We ran SCAN on rhombohedral Ga4B3N7 [R3, rhombohedral] and found that its calculated band gap is 3.90 eV.

We ran hybrid DFT (HSE06) on rhombohedral Cs3K2AgSb2 [R-3m, rhombohedral] ((10-10) plane strained biaxially by -3.6%) and found that its cell length a is 6.352 Å, its length of lattice vector c is 28.67 Å, its ρ is 4.249 g/cm3, its average nearest-neighbour interatomic distance is 3.271 Å, its shortest Cs–neighbor distance in the first coordination shell is 3.654 Å and its distance from cesium to the furthest atom in its first coordination sphere is 4.508 Å.

When hcp Kr [P63/mmc, hexagonal] (1.5 GPa) is calculated with PET-OMat-S+D3(BJ) (machine-learned potential), the K_0 is 25 GPa. Experiment gives Kr (fcc, Fm-3m) at ambient pressure a bulk modulus of 3.5 GPa (low temperature).

We ran DFT (LDA) on monoclinic InGa4N5 [Cm, monoclinic] (remark: doubtful: it includes the strain energy of another functional's geometry) and found that its formation energy is -0.80 eV per atom.

We ran DFT (PBEsol) on PbGeTeO6 [P-6c2] and found that its mean atomic volume is 13.7 Å³/atom.

When cubic Ni2SiGe [Fm-3m, cubic] (8 GPa) is calculated with DFT (r2SCAN), the cell length a is 5.657 Å, the ρ is 8.002 g/cm3, the average nearest-neighbour interatomic distance is 2.450 Å, the shortest Si–neighbor distance in the first coordination shell is 2.450 Å, the distance from silicon to the furthest atom in its first coordination sphere is 2.450 Å and the (V − V_0)/V_0 is -4.127 %.

We ran AM05 on orthorhombic KNaNb2O6 [Pmm2, orthorhombic] and found that its calculated E_g (direct) is 2.098 eV.

When Nb3Cu [Pm-3n] is calculated with DFT (PBEsol), the mean atomic volume is 16.2 Å³/atom.

We ran DFT (r2SCAN) on CoAgSn6 [R-3] and found that its mean atomic volume is 24.3 Å³/atom.

When triclinic Zn2CdHg2Se2Te3 [P1, triclinic] (Cm configuration, 46% heteroatomic pairs) is calculated with DFT (PBEsol), the mean atomic volume is 29.3 Å³/atom.

We ran DFT (LDA) on trigonal PbGeSeO6 [P312, trigonal] ([0001] axis strained uniaxially by +0.75%) and found that its ΔE vs. the undeformed cell is 0.177 meV/atom and its axial stress under uniaxial loading (tensile positive) is 0.913 GPa.

We ran DFT (PBEsol) on cubic TiNbF6 [Fm-3m, cubic] (remark: doubtful) and found that its mean atomic volume is 15.9 Å³/atom.

We ran DFT (PBEsol) on tetragonal Mg4Ta2Pd3Ir3 [P4/mmm, tetragonal] and found that its density of states within about 0.4 eV of the Fermi energy is 0.525 states/eV per atom, its shear modulus (VRH average) is 66.75 GPa, its polycrystalline Young's modulus (Hill) is 173.7 GPa, its C11 is 237.2 GPa, its C12 is 82.63 GPa and its C13 is 126.3 GPa.

When monoclinic BeAg2SiS4 [C2, monoclinic] (C2 configuration) is calculated with hybrid DFT (HSE06), the formation energy is -0.55 eV per atom.

We ran DFT (PBEsol) on K2AgF3 [P-3m1] (remark: doubtful) and found that its orientationally averaged effective hole mass (harmonic average) is 8.273 mₑ.

We ran PET-MAD-S 1.6 (machine-learned potential) on tetragonal BeCd3Te4 [I-42m, tetragonal] ([100], [001] shear strain component = +2.25%) and found that its ΔE vs. the undeformed cell is 1.094 meV/atom and its shear stress is 0.516 GPa.

We ran TPSS on Nb2RuIrO8 [Imm2] (+1.5% biaxial strain in the (001) plane, other dimensions held) and found that its density of states within about 0.4 eV of the Fermi energy is 0.248 states/eV per atom, its spin polarization near E_F is -32.14 % and its max. atomic spin moment m_s is 0.645 μB.

When tetragonal CdSn2S3 [I4/mmm, tetragonal] is calculated with vdW-DF2, the density of states within about 0.2 eV of the Fermi energy is 0.054 states/eV per atom.

When cubic Al2Si2O7 [Fd-3m, cubic] (in the Sc2Si2O7 lattice) is calculated with DFT (r2SCAN) (remark: doubtful), the orientationally averaged effective hole mass (harmonic average) is 1.564 mₑ.

When PbGeTe6 [P4/mmm] is calculated with TM (remark: doubtful: it includes the strain energy of another functional's geometry), the formation energy is -0.01 eV per atom.

We ran DFT (PBEsol) on tetragonal Fe3PtNi12 [P4/mmm, tetragonal] and found that its lowest zone-centre optic mode frequency (negative when imaginary) is 79.83 cm⁻¹.

When rhombohedral HgMg4Se2Te3 [R3m, rhombohedral] ([11-20] axis strained uniaxially by -1.6%) is calculated with DFT (PBEsol), the conduction-band effective mass is 0.11 mₑ.

When hexagonal Sc3CoIn [P63/mmc, hexagonal] ([1-100] axis strained uniaxially by -2.4%) is calculated with r²SCAN-L, the density of states within about 0.2 eV of the Fermi energy is 0.931 states/eV per atom.

When Gd2MoO2 [I4/mmm] (on the lattice of Gd2BiO2) is calculated with DFT (PBEsol), the magnetization M is 3.55 μB/atom.